r2SCAN+D4 predicts that Zn2SeS (P-4m2) has a compression modulus of 74 GPa. rev-vdW-DF2 predicts that BiSbTeSe2 (R3m) has a cell volume per atom of 29.9 A^3/atom. DFT-r2SCAN gives the (101̄2) surface plane of hexagonal InY₂ (P6₃/mmc) a surface energy per unit area of 1.12 J m⁻². DFT-PBEsol predicts that hexagonal GaRuU (P6̄2m) has a shear modulus G of 31 GPa and a Young's modulus E of 86 GPa. r2SCAN+rVV10 predicts that the (101̄4) surface plane of otavite (cadmium carbonate) (R3̄c) has an IP of 6.54 eV. DFT-r2SCAN predicts that Fe in dilute solid solution in tetragonal CrW₈ (I4/mmm) has a solution energy of Fe of 0.24 eV, an enthalpy of solution of Fe at saturation of 0.24 eV and a change in supercell volume due to one Fe atom of 0.5 Å^3. DFT-r2SCAN predicts that the (1 0 0) surface plane of cubic IrNb₃ (Pm3̄n) (remark: on the Nb side of (100), O next to Nb, H to Ir and Nb) has an Ea(H₂O* dissociation, r2SCAN) of 0.21 eV and a H₂O dissociation TS energy (r2SCAN) of -0.758 eV. DFT-r2SCAN predicts that the (0 1 0) surface plane of monoclinic As₂Ni₅O₁₂ (C2/m) has a surface energy per unit area of 1.39 J m⁻². DFT-PBEsol predicts that the (10-12) surface of Sc2InN (P63/mmc) has a surface energy per unit area of 1.47 J m⁻². DFT-r2SCAN predicts that the (01-11) surface of KLa12Ag3Ge4S28 (P3) (remark: may be polar) has a surface energy per unit area of 0.73 J m⁻². DFT-r2SCAN predicts that the (112̄0) surface plane of rhombohedral Hf₅O₁₅Ra₄Sr (R3̄m) has a surface energy per unit area of 1.53 J m⁻². r2SCAN+rVV10 gives hexagonal InSe₂Ta (P6̄m2) a compression modulus of 54 GPa.